RPBE predicts that trigonal In₄Al₃GaP₈ (P3m1, #156) has a CBM effective mass of 0.20 m_0.